Calculated properties

Zn(SeCN)2 (space group P41212) was studied in DFT (r2SCAN), where its average volume per atom equals 23.9 Å³ per atom.
Within DFT (r2SCAN), RaAuH2 (space group I4/mcm) is found to have an average volume per atom of 19.0 Å³ per atom.